PBE gives Ag2Se (F-43m, No. 216) a net magnetic moment of 0.00 μB per atom.